Calculations on (CH₃)₂NNH₂* decomposition to CH₃N(CH₂)NH₂* + H* over Ru(0001) in the presence of coadsorbed ethylcyclopentadienyl (EtCp) at 1.9 nm⁻² (1.59 nm² cell) with optB88-vdW//rev-vdW-DF2 (remark: the same calculation in rev-vdW-DF2 missed its lab check on clean surfaces' barriers; any barrier to entering the layer is left out) yield an apparent activation energy relative to the gas-phase reactant of -0.42 eV.